First-principles data

Compound, Case, Theory, Result
the gas-phase protolysis AlCl3 + CH3SH → Al(CH3S)Cl2 + HCl, -, ωB97X-D3(BJ), "Al–Cl bond distance (reacting bond, first reactant) 2.07 Å; MBO(Al–Cl) for the reacting bond in the first reactant 1.27; Hirshfeld charge q_Al in reactant 1 0.54 e; R_H–S (reacting bond in reactant 2) 1.34 Å; BO_Mayer(H–S) of the reacting bond in reactant 2 0.98"
reactant complex (RC) for the ligand-exchange reaction GeH3Cl + AlH3 → GeH4 + AlH2Cl in the gas phase, spin-zero state, ωB97X-D3(BJ), Al-Cl bond distance (bond that forms during the reaction) 2.48 Å; Al-Cl Mayer bond order (bond formed by the reaction) 0.38